formula & space group & system & theory & remark & result \\
\hline
V$_{2}$Ti$_{2}$CN & No. 6 & - & DFT (PBEsol) & doubtful: it relaxed to a cell whose proportions differ from the given one's by over 8% & E$_{f}$ -0.95 eV per atom \\
TiPdGe & F-43m & - & AM05 & - & bulk modulus B$_{0}$ 149 GPa \\
RuPt & I41/amd & - & DFT (PBEsol) & - & E$_{f}$ 0.01 eV per atom \\
Mn$_{3}$FeAl$_{4}$ & No. 123 & +3% biaxial strain in (110), no Poisson relaxation & SevenNet-0 (machine-learned potential) & - & lowest zone-center optical phonon frequency (negative if imaginary) 68.41 cm^-1 \\
V4LiCuC2 & P-6m2 & - & PET-MAD-S 1.6 (machine-learned potential) & - & bulk modulus B$_{0}$ 117 GPa \\
SrZrSi$_{2}$O$_{7}$ & No. 5 & - & r2SCAN50 & - & calculated direct gap E$_{g}$,dir 10.12 eV \\
Ba$_{4}$Sr$_{2}$ZrO$_{8}$ & No. 139 & - & DFT (r2SCAN) & - & ρ$_{calc}$ 5.273 g/cc; mean distance to the closest neighbouring atom 2.415 angstrom; unit-cell parameter a 7.502 angstrom; lattice parameter c 10.56 angstrom; mean interatomic distance between strontium and its 6 nearest neighbouring atoms 2.677 angstrom; mean interatomic distance between barium and its 6 nearest neighbouring atoms 2.680 angstrom \\
Mo$_{2}$GaC MAX phase & - & - & SCAN+rVV10 & - & atomic volume 13.1 Å³/atom \\